compound	space group	system	functional	remark	total spin magnetic moment of the cell [μB]	maximum spin magnetic moment on a single atom [μB]
Ti2LaKO6	P4/mmm, no. 123	substitutional N impurity at the O site (N_O) (site 3 of 3), N doping level: 4.17%	SCAN	-	1	0.560
InCs2Cl5	P4/mmm, no. 123	substitutional Te impurity at the Cl site (Te_Cl) (6-fold site), 1 out of 20	r2SCAN+D3(BJ)	doubtful	1	0.543
ZrV2O7	Pa-3	Bi substituting for Zr, 1 in 4	r2SCAN+D3(BJ)-ATM	-	1	0.169
Cs4TeHI	I4mm, no. 107	neutral Te-on-I antisite (Te_I), cell size N_atoms = 35	r2SCAN+D3(BJ)-ATM	-	1	0.132
AgInSe2 (silver indium diselenide)	R-3m, no. 166	substitutional Mn impurity at the Ag site (Mn_Ag), Mn doping level: 14.3%	r2SCAN+rVV10	doubtful: the moment doesn't fit the electron count, so bands are partly filled on this k-mesh	5.027	4.545
MgBa2P2	Cmc21, no. 36	neutral Ba vacancy (V_Ba) (9-fold site), cell size N_atoms = 30	HLE17	-	1.996	0.337
Y4Ba3O9	R3, no. 146	substitutional K impurity at the Y site (K_Y) (site 2 of 4), 1 out of 8	DFT-PBEsol	-	2	0.512
NiSc7Cl12	R-3, no. 148	neutral interstitial Sc (Sc_i), cell size N_atoms = 40	optPBE-vdW	doubtful: the moment doesn't fit the electron count, so bands are partly filled on this k-mesh	0.760	0.510